First-principles data

r2SCAN gives PtSO₄ [Im3̄m] a K_0 of 41 GPa.
r2SCAN+rVV10 predicts that CdIn₂GeN₄ [Pmn2₁] has a K_0 of 154 GPa.